crystal, space group, system, functional, electron effective mass m* [m_e]
RbF (rubidium fluoride), "Fm-3m, No. 225", cell parameters taken from CsF, LDA (VWN), 0.49